Calculated properties

a-SiC:H with 42 at.% H (modeled as Si$_{40}$C$_{44}$H$_{60}$), reaction Si-CH3 + H2O → Si-OH + CH4 of one molecule with one Si-CH3 bond, at one 1.88 Å bond picked as typical, with the attacked Si bonded to 1 H and 3 C, and the leaving C to 3 H and 1 Si at angles of 109°, 111° and 115° to the bond, in the product by r2SCAN+rVV10 (remark: the glass is a bond-switching model) -> separation between the Si under attack and the incoming molecule's O 1.67 Å
hydrogenated amorphous silicon carbonitride (SiCN:H) with 39% H (modelled as Si36N22C28H54), reaction Si-H + H2O → Si-OH + H2 of one molecule with one Si-H bond, at one 1.49 Å bond picked as typical, with the attacked Si bonded to 1 H and 3 C, and the leaving H to 1 Si, in the product by r2SCAN+rVV10 (remark: the glass is a bond-switching model) -> separation between the Si under attack and the incoming molecule's O 1.66 Å